First-principles data

| compound | symmetry | method | remark | speed of sound (longitudinal, polycrystalline) [km/s] | speed of sound (shear waves, polycrystal) [km/s] | Debye temperature from elastic wave velocities [K] |
|---|---|---|---|---|---|---|
| GaInB$_{4}$As$_{6}$ | Cm | DFT (PBEsol) | doubtful: it relaxed to a cell whose proportions differ from the given one's by over 8% | 6.025 | 3.635 | 466.6 |
| CsRbAg6Te4 | C2/m | DFT (PBEsol) | - | 2.019 | 1.165 | 117.0 |
| Ni$_{8}$Co$_{4}$Mn | C2/m | DFT (PBEsol) | - | 6.228 | 3.473 | 525.5 |
| FeB | Cmcm | DFT (PBEsol) | - | 8.430 | 4.633 | 777.8 |